DFT results

With r²SCAN, we obtain for a (100)-oriented surface of SrLaPd4 intermetallic [F-43m, no. 216] (outermost layer half a plane of La, subsurface 2 Pd) a surface energy γ of 0.89 J/m2. With r²SCAN, we obtain for a (0001)-oriented surface of platinum silver boride (PtAgB) [R-3m, no. 166] (outermost layer Ag, subsurface Pt) a surface energy γ of 0.80 J/m2. Calculations on a (100)-oriented surface of sulvanite-type copper tantalum telluride (outermost layer half a plane of Cu, subsurface 2 Te) with r2SCAN+rVV10 yield a surface energy γ of 0.55 J/m2. With r²SCAN, we obtain for a (11-20)-oriented surface of lithium niobate-type magnesium metatitanate (outermost layer O, subsurface O and O) a surface energy γ of 1.59 J/m2. With r2SCAN+U, we obtain for a (010)-oriented surface of cobalt niobium oxide (CoNbO4) [C2/m, no. 12] (outermost layer CoNbO4, subsurface CoNbO4) a surface energy γ of 1.29 J/m2. With r²SCAN, we obtain for a (001)-oriented surface of ZrRh2Pt intermetallic [P4/mmm, no. 123] (outermost layer half a plane of Rh, subsurface ZrPt) a surface energy γ of 2.64 J/m2. With r²SCAN, we obtain for the (10-11) surface of hcp Gd [P63/mmc] (ending in Gd over Gd) a surface energy γ of 0.95 J/m2. Calculations on a (011)-oriented surface of silver ditungstate [P-1, no. 2] (outermost layer Ag, subsurface O) with r²SCAN yield a surface energy γ of 0.45 J/m2. With r²SCAN, we obtain for a (011)-oriented surface of lithium neodymium germanide (Li4Nd3Ge4) [Immm, no. 71] (outermost layer LiNd, subsurface Ge) a surface energy γ of 1.07 J/m2. Calculations on the (10-10) surface of Ti5Sn3 [P63/mcm] (ending in Sn over Ti) with r²SCAN yield a surface energy γ of 1.61 J/m2. With r²SCAN, we obtain for a (211)-oriented surface of A15 Zr3Sn (outermost layer Zr, subsurface ZrSn) a surface energy γ of 1.53 J/m2. Calculations on the (110) surface of Ba2Pd5Ge4 [Cmce] (ending in Pd over Ge and Ba) with r²SCAN yield a surface energy γ of 0.93 J/m2. Calculations on a (011)-oriented surface of BaSbF5 [Pbcm, no. 57] (outermost layer F, subsurface F, F, F and SbF) with r²SCAN yield a surface energy γ of 0.40 J/m2. With r²SCAN, we obtain for the (001) surface of Y6P2TeSe3 [C2/m] (ending in half a plane of Te over Y) a surface energy γ of 0.89 J/m2. Calculations on a (11-2)-oriented surface of yttrium niobium oxide (Y5Nb2O12) [C2/m, no. 12] (outermost layer O, subsurface NbO4, O and 2 Y) with r²SCAN yield a surface energy γ of 0.90 J/m2. With r²SCAN, we obtain for a (101)-oriented surface of potassium praseodymium fluoride (KPrF4) [Pnma, no. 62] (outermost layer F, subsurface half a plane of F, K, half a plane of F and Pr) a surface energy γ of 0.58 J/m2.